{"compound": "Cs6TlGaSb4", "space_group": "Cm, monoclinic", "system": "(001) face", "method": "r2SCAN meta-GGA", "surface energy [J/m2]": 0.14}
{"compound": "SrIn2P2", "space_group": "P6_3/mmc, hexagonal", "system": "(21-30) face", "method": "r2SCAN+rVV10", "surface energy [J/m2]": 0.94}
{"compound": "Zn2Sn2Sb3As", "space_group": "C2, monoclinic", "system": "(20-1) face", "method": "r2SCAN+rVV10", "surface energy [J/m2]": 0.72}
{"compound": "AlSiCN", "space_group": "P3m1", "system": "(10-10) surface", "method": "r2SCAN+rVV10", "remark": "may be polar", "surface energy [J/m2]": 3.00}
{"compound": "CsK8Br", "space_group": "I4/mmm", "system": "(105) surface", "method": "r2SCAN+rVV10", "remark": "perhaps lowered by a distortion", "surface energy [J/m2]": 0.15}
{"compound": "InSn2Cl5", "space_group": "I4/mcm, tetragonal", "system": "(310) face", "method": "r2SCAN+rVV10", "surface energy [J/m2]": 0.26}
{"compound": "Ti2SeS3", "space_group": "P-3m1", "system": "(0001) surface", "method": "r2SCAN+rVV10", "surface energy [J/m2]": 0.18}
{"compound": "LuNi2B2C (lutetium nickel borocarbide)", "space_group": "I4/mmm, tetragonal", "system": "(213) face, spin-paired calculation", "method": "r2SCAN meta-GGA", "surface energy [J/m2]": 2.17}
{"compound": "NbW3", "space_group": "R-3m, rhombohedral", "system": "(0001) face", "method": "r2SCAN meta-GGA", "surface energy [J/m2]": 3.42}
{"compound": "Cs2TlP7", "space_group": "Cm, monoclinic", "system": "(111) face", "method": "r2SCAN+rVV10", "remark": "perhaps lowered by a distortion", "surface energy [J/m2]": 0.32}
{"compound": "La3CuAs2Te2", "space_group": "Fdd2, orthorhombic", "system": "(311) face", "method": "r2SCAN meta-GGA", "surface energy [J/m2]": 0.79}
{"compound": "Nb3O7F", "space_group": "Pmmn, orthorhombic", "system": "(001) face", "method": "r2SCAN meta-GGA", "surface energy [J/m2]": 0.76}
{"compound": "FeRu2Al4Si", "space_group": "P4/mmm, tetragonal", "system": "(001) face", "method": "r2SCAN meta-GGA", "surface energy [J/m2]": 1.66}
{"compound": "Sr4TiTa3O12", "space_group": "P4/mmm", "system": "(104) surface", "method": "r2SCAN meta-GGA", "surface energy [J/m2]": 1.34}
{"compound": "Sc4FeRu4Rh", "space_group": "P4/m, tetragonal", "system": "(001) face", "method": "r2SCAN meta-GGA", "surface energy [J/m2]": 2.27}
{"compound": "Rb4Zn9Sb14", "space_group": "P23, cubic", "system": "(110) face", "method": "r2SCAN meta-GGA", "remark": "perhaps lowered by a distortion", "surface energy [J/m2]": 0.32}
{"compound": "Ba2CdTaO6", "space_group": "Fm-3m, cubic", "system": "(311) face", "method": "r2SCAN+rVV10", "surface energy [J/m2]": 1.15}
{"compound": "L12 TiNi3", "space_group": "Pm-3m, cubic", "system": "(111) face, spin-paired calculation", "method": "r2SCAN meta-GGA", "surface energy [J/m2]": 2.32}
{"compound": "AgMg2GaS4", "space_group": "I-42m, tetragonal", "system": "(101) face", "method": "r2SCAN meta-GGA", "surface energy [J/m2]": 0.65}
{"compound": "SrErS2", "space_group": "R-3m, rhombohedral", "system": "(0001) face", "method": "r2SCAN meta-GGA", "surface energy [J/m2]": 0.94}
{"compound": "MgSi", "space_group": "P2_1/m, monoclinic", "system": "(013) face", "method": "r2SCAN meta-GGA", "surface energy [J/m2]": 0.66}
{"compound": "Mg2PdO4", "space_group": "Cmmm, orthorhombic", "system": "(201) face", "method": "r2SCAN+rVV10", "surface energy [J/m2]": 1.46}
{"compound": "BaAu2Ga2", "space_group": "I4/mmm, tetragonal", "system": "(103) face", "method": "r2SCAN+rVV10", "surface energy [J/m2]": 0.89}
{"compound": "Nb4As3N", "space_group": "P6_3/mmc, hexagonal", "system": "(11-20) face", "method": "r2SCAN meta-GGA", "surface energy [J/m2]": 1.91}